At the r2SCAN+rVV10 level, SnZnSbP (No. 9) shows an E_form of the lowest-energy stoichiometric antisite pair of 0.61 eV.

At the r2SCAN meta-GGA level, Hf2SiC (P63/mmc) shows an E_form of -0.8 eV per atom.

According to r2SCAN+rVV10, Cs2ZrCl6 (Fm-3m) has an E_form of -2.4 eV per atom. When Cs2ZrCl6 (Fm-3m) is measured, the formation enthalpy is -2.294 eV/atom (298 K).

According to r2SCAN meta-GGA, the (112) surface of DyMn2Si2 (I4/mmm) has a WF of 4.0 eV.